Computed values

formula & case & method & remark & Fermi level, counted upwards from the conduction band minimum, at which the ion takes two electrons and parts into a neutral O vacancy and a distant ion (charge +1) [eV] \\
\hline
O-site Cl dopant in amorphous InGaZnO (In/Ga/Zn = 5/1/3) & at an O site originally bonded to Ga at 1.88 Å, In at 2.16 Å, In at 2.18 Å, In at 2.23 Å & HSE06 & a learned potential made the glass; not checked against measurements; one site in one model & 0.46 \\
F_O in low-density a-InGaZnO$_4$ (4.75 g/cm³) & at an O site originally bonded to Ga at 1.83 Å, In at 2.10 Å, In at 2.21 Å & r2SCAN & a learned potential made the glass; not checked against measurements; one site in one model & 0.28 \\
Cl-for-O substitution in amorphous Ga-Zn oxide with 2 Ga to every 1 Zn & at an O site originally bonded to Ga at 1.87 Å, Ga at 1.90 Å, Ga at 1.94 Å & r2SCAN & a learned potential made the glass; not checked against measurements; one site in one model & 0.05 \\
O-site Cl dopant in amorphous InGaZnO (In/Ga/Zn = 1/3/6) & at an O site originally bonded to Ga at 1.82 Å, Ga at 1.83 Å, Zn at 1.98 Å & DD-PBE0 & a learned potential made the glass; not checked against measurements; one site in one model; includes a lasting rearrangement of the glass & -0.52 \\
Cl on O's site in amorphous In-Zn oxide (In:Zn = 1:3) & at an O site originally bonded to Zn at 1.95 Å, Zn at 1.98 Å, Zn at 2.01 Å, In at 2.22 Å & r2SCAN & a learned potential made the glass; not checked against measurements; one site in one model & 1.14 \\
F-for-O substitution in amorphous Ga-Zn oxide with 5 Ga to every 1 Zn & at an O site originally bonded to Ga at 1.85 Å, Ga at 1.85 Å, Ga at 1.89 Å & HISS & a learned potential made the glass; not checked against measurements; one site in one model; it settled at another place or with other bonds & -0.44 \\
O-site Cl dopant in amorphous InGaZnO (In/Ga/Zn = 3/2/1) & at an O site originally bonded to Ga at 1.84 Å, In at 2.08 Å, In at 2.11 Å & r2SCAN & a learned potential made the glass; not checked against measurements; one site in one model; a lower form exists; it settled at another place or with other bonds; includes a lasting rearrangement of the glass & 1.06 \\
F-for-O substitution in amorphous In-Zn oxide with 1 In to every 2 Zn & at an O site originally bonded to Zn at 2.02 Å, Zn at 2.04 Å, In at 2.09 Å, In at 2.16 Å & DD-PBE0 & a learned potential made the glass; not checked against measurements; one site in one model & 0.42 \\
Cl-for-O substitution in amorphous In-Ga oxide with 1 In to every 1 Ga & at an O site originally bonded to Ga at 1.83 Å, In at 2.09 Å, In at 2.10 Å & HSE06 & a learned potential made the glass; not checked against measurements; one site in one model; includes a lasting rearrangement of the glass & 0.83 \\